First-principles data

Task: estimate the r2SCAN result for Cs2PbCl4 (space group C2/m) (remark: doubtful).
Answer: electron effective mass m* 0.85 mₑ

Task: estimate the r2SCAN+D3(BJ) result for C4H10 (space group P21/c) (at 2 GPa).
Answer: electron effective mass m* 1.76 mₑ

Task: estimate the PBEsol result for ordered In0.25Ga0.75P0.75As0.25 (space group R3m).
Answer: electron effective mass m* 0.07 mₑ

Q: What does LDA give for Bi2S2Se (space group Immm) (remark: doubtful)?
A: The electron effective mass m* is 0.13 mₑ.

Task: estimate the PBEsol result for Sr4Zr3O10 (space group I4/mmm).
Answer: electron effective mass m* 0.51 mₑ

Q: What does OFR2 give for CO2-III?
A: The electron effective mass m* is 0.72 mₑ.

Q: What does AM05 give for rocksaline MgWN2 (remark: doubtful)?
A: The electron effective mass m* is 0.46 mₑ.

Q: What does r2SCAN+D3(BJ) give for Te2O2SeS (space group Pm) (-1% biaxial strain parallel to (001))?
A: The electron effective mass m* is 0.41 mₑ.

Task: estimate the HSE06 result for Li2O (space group Pnma) (external pressure of 12 GPa).
Answer: electron effective mass m* 0.88 mₑ

Task: estimate the MS-PBEl result for LuSbO4 (space group I41/amd).
Answer: electron effective mass m* 0.34 mₑ

Q: What does r2SCAN+rVV10 give for Sn3Sc6Te11Se (space group Cm) (remark: doubtful)?
A: The electron effective mass m* is 1.41 mₑ.

Task: estimate the LDA result for Cd5Zn2S6Se (space group R3m).
Answer: electron effective mass m* 0.12 mₑ

Task: estimate the r2SCAN result for PbZrO3 (space group Amm2).
Answer: electron effective mass m* 0.36 mₑ

Task: estimate the PBEsol result for Ag3HfF7 (space group Cm) (+1.2% [100] uniaxial strain).
Answer: electron effective mass m* 0.65 mₑ

Task: estimate the r2SCAN+rVV10 result for C8H18As2O4 (space group C2/m).
Answer: electron effective mass m* 4.11 mₑ

Q: What does rev-vdW-DF2 give for C4H5BrIN3 (space group P-1) (remark: doubtful)?
A: The electron effective mass m* is 5.58 mₑ.

Task: estimate the r2SCAN result for RaAg2SiS4 (space group I222) (lattice parameters set to RaAg2SiSe4 values).
Answer: electron effective mass m* 0.30 mₑ

Q: What does PBEsol give for Ba2AuS2Br (space group R-3m)?
A: The electron effective mass m* is 0.67 mₑ.

Task: estimate the r2SCAN result for RbHg2ScTe4 (space group I222) (+1.5% shear strain between [010] and [100]).
Answer: electron effective mass m* 0.59 mₑ

Q: What does LDA give for Cs3AsS4 (space group I-43m)?
A: The electron effective mass m* is 0.52 mₑ.

Q: What does rev-vdW-DF2 give for SeO3 (space group P-421c) (external pressure of 2 GPa)?
A: The electron effective mass m* is 0.56 mₑ.

Task: estimate the PBEsol result for InAlS3 (space group P63/mmc) (+1% biaxial strain in the (10-10) plane).
Answer: electron effective mass m* 0.14 mₑ

Q: What does HSE06+D3(BJ) give for C17H10N5O8S4 (space group P-1) (remark: doubtful)?
A: The electron effective mass m* is 6.58 mₑ.

Q: What does mBJ give for Ta2O5 (space group C2/m)?
A: The electron effective mass m* is 0.90 mₑ.